Computed values

r²SCAN with a full core hole predicts that an O atom (neighbours Ga at 1.83 Å (which has 4 O), Zn at 1.93 Å (4 O), Ga at 2.04 Å (5 O)) in a-GaZnO (Ga:Zn = 1:1) (melt-quench model no. 7, without defects, 1 eV smearing, energy calibration from the experimental ZnO peak position) (remark: such values missed their lab check; a learned potential made the glass) has an O K-edge XANES onset energy at σ = 0.25 Mb of 532.22 eV, a normalized first moment of the O K-edge XAS spectrum over 528–548 eV of 538.71 eV, an energy of the 1st of 2 peaks in the oxygen K-edge X-ray absorption spectrum of 534.1 eV and an O K-edge XAS peak position (peak 2 of 2) of 541.1 eV.

DFT-r2SCAN predicts that interstitial H at the core of the 30° Shockley partial dislocation with Cd core atoms in CdTe (cadmium(II) telluride) [F-43m] (Burgers vector 1/6⟨112⟩, line along ⟨110⟩, glide plane (111), core structure: glide set, unreconstructed, one defect per 18.5 Å of line) has a distance between H and its closest neighboring atom at the core, charge -1 of 1.83 Å, a Löwdin charge on H at the dislocation core in charge state -1 of -0.62 e, a distance of the lowest-energy site from the dislocation core centre, charge state -1 of 0.1 Å and an excess Voronoi volume, in the undecorated dislocation core, of the lowest-energy site for defect charge -1 of 5.6 %.